[PET-OMat-S (machine-learned potential)] F1 O2 Pd1 in C2221, No. 20, on the lattice of NiO2F: min. optical phonon freq. at Γ (imag. as negative) = 119.8 cm⁻¹